Q: What does r2SCAN give for Sn_Ga + H near the interface of amorphous HfO2 on amorphous InGa3Zn2O8 (2.6 Å into the amorphous InGa3Zn2O8 from interface 1) (remark: one site in one model; shallow levels aren't counted; includes a wider rearrangement of the stack)?
A: The stable charge across the gap of amorphous InGa3Zn2O8 is 2 e.

Task: estimate the binary-encounter-Bethe (BEB) theory on Hartree-Fock orbitals with an ωB97M-V threshold result for gaseous GeCl3(OAc) (name: (acetato)trichlorogermane) (remark: not checked against measurements).
Answer: peak total electron-impact ionization cross section 17.6 Å² and electron energy at the peak of the ionization cross section 80 eV